DFT results

hydrogen-passivated Ge(100)-2×1 surface with a single H on every dimer atom, O atom (bonded to 2 Ge of the surface) of reacted RuO4 (split into GeHO3Ru (with GeH from the slab, on Ge) and O (on Ge)), coverage 0.78 × 10¹⁴ cm⁻² by HSE06 ΔSCF on r2SCAN+rVV10 geometries (remark: not checked against measurements; other products may be lower) → O 1s BE shift (reference: O attached to Ru in RuO4 vapor) -5.11 eV